Calculated properties

We ran DFT-r2SCAN on cubic AuVO3 (space group Pm-3m) and found that its magnetization M is 0.00 Bohr magnetons per atom.
We ran DFT-PBEsol on cubic Ir2HfGa (space group Fm-3m) (remark: the magnetic order is undecided) and found that its magnetization M is 0.07 Bohr magnetons per atom.